Calculated properties

Compound; Symmetry; Case; Method; Result
tetragonal DyNbO4; -; -; r²SCAN; "theoretical density 7.17 g/cm³; energy above the convex hull of competing phases -111 meV atom⁻¹"
CdInGaSnP4; I-4; -; HSE; ΔEf -0.28 eV per atom
monoclinic WSeS; Cm; -; Boltzmann equation in r2SCAN+rVV10; "off-diagonal share of the lattice thermal conductivity at 300 K from r2SCAN Boltzmann transport 0.04 %; lattice thermal conductivity anisotropy κ_max/κ_min at 300 K (dispersion-corrected r2SCAN) 37.4; lattice thermal conductivity along the least conductive direction at 300 K (BTE, r2SCAN) 2.17 W/(m·K); mean fractional phonon linewidth ⟨Γ/ω⟩ at T = 300 K from vdW-corrected r²SCAN 0.2 %; lattice thermal conductivity (κxx + κyy + κzz)/3 at 300 K (r2SCAN, BTE) 49.49 W/(m·K)"
(10-11)-oriented trigonal MgTa3N4 surface; P-3m1; -; r²SCAN; E_vac − EF 3.73 eV
(001)-oriented orthorhombic AgNbSe3 surface; Pnma; -; r2SCAN+rVV10; surface energy γ 0.17 J m-2
Ti5ReOs4; R-3m; -; GGA-PBEsol; square-wire resistivity ρ (w = 8 nm, T = 300 K, SOC included) 26.9 uOhm cm
Rb4Bi3SbF16; P1; no spin; r²SCAN; "theoretical density 5.78 g/cm³; cohesive energy Ec 3.85 eV per atom"
Cs5V2Se6; C2/m; (010) surface; GGA-PBEsol; surface energy γ 0.16 J m-2
(0001)-oriented rhombohedral YHf3O3N3 surface; R-3; -; r²SCAN; surface energy γ 1.42 J m-2
tetragonal LaPt2O4; I41/a; -; r²SCAN; "optical transmission window width above the lowest-energy plasmon 0.00 eV; hyperbolic bandwidth 0.80 eV; chroma C* 17; L* 39; CIE a* 4; CIELAB yellow-blue coordinate b* -16"
rhombohedral Zn3MoO6; R3; -; r²SCAN; K0 97 GPa
KNaTlBi; F-43m; -; HSE; calculated Eg^dir 0.86 eV
(111)-oriented orthorhombic HfRhBi surface; Pnma; -; r2SCAN+rVV10; surface energy γ 1.12 J m-2
Tl2Cu2SiTe4; Ibam; -; r2SCAN+rVV10; "theoretical density 7.16 g/cm³; energy above the convex hull of competing phases 41 meV atom⁻¹; cohesive energy Ec 3.26 eV per atom; N(EF) 0.08 per eV per atom"
tetragonal ordered Ga0.5Al0.5P; P-4m2; -; r²SCAN; net magnetic moment μ 0.00 μ_B/atom
tetragonal K7Mg7H8F13; P-4m2; -; r²SCAN; calculated Eg^dir 5.30 eV
monoclinic Ti3V2O11; C2/c; -; r2SCAN+U; ΔEf -2.83 eV per atom
(001)-oriented monoclinic Ti5VC4 surface; C2/m; -; r²SCAN; E_vac − EF 3.26 eV
rhombohedral Cs8Pb7CdO12; R3; temperature: 300; Boltzmann equation in PET-MAD, on a structure that the potential relaxed and DFT didn't; "mean phonon thermal conductivity κph at 300 K from the Peierls-Boltzmann equation with a learned interatomic potential 0.61 W/(m·K); κL along the highest-κL direction (BTE, MLIP, 300 K) 0.62 W/(m·K); lattice thermal conductivity along the least conductive direction at 300 K (BTE, machine-learned potential) 0.60 W/(m·K); max/min LTC anisotropy at 300 K (MLIP-BTE) 1.03; Tr(κL)/3 of the isotope-pure crystal at 300 K from the phonon Boltzmann equation with an ML interatomic potential 0.61 W/(m·K); average phonon broadening relative to mode frequency at 300 K from the BTE with a machine-learning force field 7.71 %"
cubic V6SiAs; F4132; -; r2SCAN+rVV10; ΔEf -0.54 eV per atom
hexagonal BaLaY3Si3O13; P63; -; r²SCAN; K0 132 GPa
Cu2CdPtO4; Cmmm; -; r2SCAN+U; cell volume per atom 12.6 A^3/atom
orthorhombic PbAl2O4; Ama2; -; HSE; calculated energy gap 4.96 eV
Rh2IrTe3; P63/mmc; (10-10) surface; r2SCAN+rVV10; E_vac − EF 4.79 eV